ZrTi2Co2Si3 in Cmcm by r2SCAN meta-GGA → Ti–neighbour distance averaged over the 15 closest atoms 2.905 Å